Computed values

crystal, symmetry, case, method, remark, maximum zone-center phonon frequency (no LO-TO splitting) [cm^-1]
PtTi₃, "Pm-3n, No. 223", ε_biax = +2% in the (111) plane, HSE06 hybrid DFT, without LO-TO splitting, 307
GaV, "Cmcm, No. 63", -, HSE06 hybrid DFT, without LO-TO splitting, 329
Sc₅LaO₉, "Cm, No. 8", -2.4% uniaxial strain parallel to [010], DFT (PBEsol), without LO-TO splitting, 674
Na₂KCsS₂, "P4mm, No. 99", -, DFT (PBEsol), without LO-TO splitting, 228
NaAgGa2Te4, I-4, "-2.25% biaxial strain in the (001) plane, other dimensions held", PET-OMat-S (machine-learned potential), without LO-TO splitting, 206
Ca2ScNbO6, R-3, -, SevenNet-l3i5 (machine-learned potential), without LO-TO splitting, 778
Cu₃TlO₂, "P2, No. 3", at a pressure of 10 GPa, PET-MAD-S 1.6 (machine-learned potential), without LO-TO splitting, 720
PbHgAg₂STe₃, "Cm, No. 8", -, DFT (PBEsol), without LO-TO splitting, 247
ZnPd₂Zr₃, "P4mm, No. 99", -, DFT (PBEsol), without LO-TO splitting, 229
NbAu4, I4/m, -, r2SCAN meta-GGA, without LO-TO splitting, 158
CsBeSb, P-6m2, -, PET-OMAD-S (machine-learned potential), without LO-TO splitting, 479
ordered Ta₁.₅Nb₀.₅Co, "Fmm2, No. 42", -, HSE06 hybrid DFT, without LO-TO splitting, 326